At the r²SCAN+rVV10 level, the (01-12) surface of As5Te4 (P-3m1) shows a surface energy σ of 0.33 J/m².
According to r²SCAN, the (102) surface of orthorhombic InSBr (Pbca) has a surface energy σ of 0.14 J/m².
At the r²SCAN level, the (101̄2) surface of trigonal Cu₂SrBaAs₂ (P3̄m1) shows a surface energy σ of 0.73 J/m².
At the r²SCAN level, the (0001) surface of hexagonal Nb₃AlO₆ (P6₃22) (remark: may be polar) shows a surface energy σ of 1.69 J/m².
According to r²SCAN+rVV10, the (010) surface of monoclinic AlInNa₂Ge₄ (Cc) has a surface energy σ of 0.84 J/m².
According to r²SCAN+rVV10, the (201̄) surface of monoclinic In₂Ag₂TeSe₃ (C2) has a surface energy σ of 0.43 J/m².
At the r²SCAN+U level, the (010) surface of monoclinic NiHg₃O₅ (C2/c) (spin-restricted) shows a surface energy σ of 0.17 J/m².
At the r²SCAN level, the (213̄0) surface of hexagonal IrRe₆B₃ (P6₃mc) shows a surface energy σ of 3.24 J/m².
At the r²SCAN level, the (21-30) surface of Cs3TaO4 (P63mc) shows a surface energy σ of 0.11 J/m².
At the r²SCAN+U level, the (110) surface of orthorhombic Ta₄Cu₂O₁₁ (C222₁) shows a surface energy σ of 1.18 J/m².
According to r²SCAN, the (001) surface of K4ZnSeS2 (P21/c) has a surface energy σ of 0.19 J/m².
According to PBEsol, the (213̄1) surface of hexagonal Be₃CoCr₃B₂ (P6̄2m) has a surface energy σ of 3.40 J/m².